DFT results

Task: estimate the r2SCAN+rVV10 result for the reaction HfCl4 → HfCl3* + Cl* at a full inhibitor layer of bis(dimethylamino)dimethylsilane (bound by SiMe2(NMe2)2 → SiC6H17N2* + ½ H2; 1.2 per nm²), less one molecule per cell, on bare Pt(111) slab (lateral cell area: 1.67 nm²) (remark: an unconfirmed saddle).
Answer: transition-state Bader charge of the reacting Pt atom 0.12 e, transition-state Bader charge of the reacting Hf atom 2.28 e and transition-state Bader charge of the reacting Cl atom -0.41 e